Simulation summary

compound & symmetry & functional & magnetic moment [μB per atom] \\
\hline
AlNi$_4$Mn$_2$Mg & I4$_1$/amd & r2SCAN & 1.28 \\
Li3NbS4 & P-43m & r2SCAN+rVV10 & 0.00 \\
Mn3SeS2 & Imm2 & r2SCAN & 0.00 \\
NbLaO$_4$ & I4$_1$/amd & r2SCAN+rVV10 & 0.00 \\
Th$_7$B$_2$C$_3$ & Pm & PBE & 0.00 \\
IrTeI & P3m1 & r2SCAN+rVV10 & 0.00 \\
In$_2$Lu$_4$O$_9$ & C2/m & HSE06 & 0.00 \\
As & I4/mcm & PBE & 0.00 \\
InCo$_2$Sc$_2$ & P4/mbm & r2SCAN & 0.37 \\
PdCdRb$_2$Cl$_6$ & Fm$\bar{3}$m & r2SCAN+rVV10 & 0.00 \\
Be$_2$CaSb$_2$ & P$\bar{3}$m1 & HSE06 & 0.00 \\
Hf2NiAs2 & P63/mmc & r2SCAN & 0.00 \\
Ba2BiF & Cmce & r2SCAN & 0.00 \\
Pd$_2$RaAs$_2$ & I4/mmm & r2SCAN & 0.00 \\
Ir$_6$Ce$_2$B$_3$ & P$\bar{6}$m2 & PBE & 0.12 \\
CrCs$_2$F$_4$ & Immm & r2SCAN+U & 0.00 \\